Computed values

r²SCAN predicts that C5Sc7 [C2/m] has a magnetic moment of 0.0 μ_B/atom.
GGA-PBEsol gives cubic CV a magnetic moment of 0.0 μ_B/atom.
r²SCAN gives AsHf4N4Te [P2/c] a magnetic moment of 0.0 μ_B/atom.
r²SCAN gives Ca2Pb3Sr3 [P63/mcm] (remark: the magnetic order is undecided) a magnetic moment of 0.1 μ_B/atom.
r2SCAN0 gives Ba35MnO36 [P3m1] (remark: the magnetic order is undecided) a magnetic moment of 0.1 μ_B/atom.
r²SCAN gives B2BiO6Y [R-3] a magnetic moment of 0.0 μ_B/atom.
r²SCAN predicts that Ta5Al2C4N4 [P-3m1] has a magnetic moment of 0.0 μ_B/atom.
r2SCAN+rVV10 predicts that Ge30Sb7 [P2/m] has a magnetic moment of 0.0 μ_B/atom.
r²SCAN predicts that Hf2Zr4Fe9Co3 [P-3m1] has a magnetic moment of 1.2 μ_B/atom.
r²SCAN predicts that Ti16Ru15Sb [R3m] has a magnetic moment of 0.0 μ_B/atom.
r²SCAN gives C3HfTa2 [P-3m1] a magnetic moment of 0.0 μ_B/atom.
r²SCAN gives Co2ScSi2Ti [P21/m] a magnetic moment of 0.0 μ_B/atom.
r2SCAN+U+rVV10 predicts that CuGeSiO5 [P21/m] has a magnetic moment of 0.0 μ_B/atom.
HSE06+D3 predicts that P2Te3 [P21/c] has a magnetic moment of 0.0 μ_B/atom.
r2SCAN+U gives GeLiMg7O32V15 [R3] a magnetic moment of 0.0 μ_B/atom.
r²SCAN gives As3PaY [P4/nmm] a magnetic moment of 0.0 μ_B/atom.
r²SCAN predicts that Bi2Os2Ti3 [I4/mmm] has a magnetic moment of 0.0 μ_B/atom.
r²SCAN predicts that As2Ca3Cd2Se2 [Pnnm] has a magnetic moment of 0.0 μ_B/atom.
r2SCAN+rVV10 predicts that MnSe16W7 [P-6m2] (remark: the magnetic order is undecided) has a magnetic moment of 0.0 μ_B/atom.
r²SCAN gives GdKO4Si [Pnma] (remark: the magnetic order is undecided) a magnetic moment of 1.0 μ_B/atom.
r²SCAN predicts that Nb9O32Ru7 [Fmm2] has a magnetic moment of 0.1 μ_B/atom.
r2SCAN+rVV10 predicts that Br16Cd3MgSb8Si2 [P3m1] has a magnetic moment of 0.0 μ_B/atom.
GGA-PBEsol predicts that La2O5Os [I4/m] has a magnetic moment of 0.0 μ_B/atom.
r²SCAN gives Al2BeC2 [P-3m1] a magnetic moment of 0.0 μ_B/atom.